We ran DFT-PBE on Hg$_2$BiBr (R3m, #160) and found that its energy of formation is -0.1 eV per atom.

We ran DFT-PBEsol on Fe2PtPd (Cmmm) and found that its energy of formation is -0.1 eV per atom.

When PbSi$_3$C$_2$Ge$_2$ (P3m1, #156) is calculated with DFT (LDA) (remark: doubtful: it includes the strain energy of another functional's geometry), the energy of formation is 0.2 eV per atom.

When Pt$_4$SiGe$_3$ (I4mm, #107) is calculated with DFT-r2SCAN (remark: doubtful: it includes the strain energy of another functional's geometry), the energy of formation is -0.4 eV per atom.

We ran PBE+D3(BJ) on AlB$_3$As$_4$ (Imm2, #44) and found that its energy of formation is 0.5 eV per atom.

When Cs2S3 (Cmc21) is calculated with PET-MAD-S 1.6 (machine-learned potential), the energy of formation is -1.0 eV per atom.

When Sc$_3$GaH$_{12}$ (R$\bar{3}$m, #166) is calculated with DFT-PBEsol, the energy of formation is 0.0 eV per atom.

We ran SevenNet-0 (machine-learned potential) on LaCaAlTiO6 (F-43m) and found that its energy of formation is -3.2 eV per atom.

We ran vdW-DF2 on HfVN$_2$ (Ama2, #40) (remark: doubtful: it includes the strain energy of another functional's geometry) and found that its energy of formation is -1.4 eV per atom.

When TiSiC$_2$ (P6$_3$mc, #186) is calculated with AM05 (remark: doubtful: it includes the strain energy of another functional's geometry), the energy of formation is -0.1 eV per atom.

We ran DFT-PBEsol on CoPdCu (P$\bar{3}$m1, #164) and found that its energy of formation is 0.1 eV per atom.

When W$_2$SSe$_3$ (P3m1, #156) is calculated with optB88-vdW, the energy of formation is -0.6 eV per atom.

When an ultrathin sheet of GeSnSe$_4$ is calculated with DFT-r2SCAN (remark: doubtful: it includes the strain energy of another functional's geometry), the energy of formation is -0.3 eV per atom.

When Lu$_2$PdGa$_8$ (P4/mmm, #123) is calculated with PET-OMat-S (machine-learned potential), the energy of formation is -0.5 eV per atom.

When Fe$_5$NiO$_8$ (F$\bar{4}$3m, #216) is calculated with DFT-PBE, the energy of formation is -1.2 eV per atom.

When SrBi$_2$Mn$_2$O$_8$ (R$\bar{3}$, #148) is calculated with PBE+U, the energy of formation is -1.8 eV per atom.

We ran DFT-PBEsol on Ti$_2$P$_4$S (P$\bar{6}$m2, #187) and found that its energy of formation is -0.1 eV per atom.

When RbKAl2F8 (Cmmm) is calculated with DFT-PBEsol, the energy of formation is -3.4 eV per atom.

We ran WC on FeWN$_2$ (P$\bar{6}$m2, #187) (remark: doubtful: it includes the strain energy of another functional's geometry) and found that its energy of formation is -0.6 eV per atom.

When HfPtSe$_4$ (P2/m, #10) is calculated with rev-vdW-DF2, the energy of formation is -0.8 eV per atom.

We ran PW91 on V$_6$AlSiC$_4$ (P$\bar{6}$m2, #187) (remark: doubtful: it includes the strain energy of another functional's geometry) and found that its energy of formation is -0.6 eV per atom.

We ran PET-OMat-S (machine-learned potential) on CuInSe$_2$ (copper indium diselenide) (R3m, #160) and found that its energy of formation is -0.4 eV per atom. In the lab, CuInSe2 (I-42d) shows a formation enthalpy of -200 kJ/mol.

We ran PET-OMAD-S (machine-learned potential) on Bi$_2$TeSe (P3m1, #156) (remark: doubtful: it includes the strain energy of another functional's geometry) and found that its energy of formation is -0.3 eV per atom.

We ran DFT-PBEsol on NiCdGa$_4$Bi$_4$ (C222, #21) and found that its energy of formation is 0.1 eV per atom.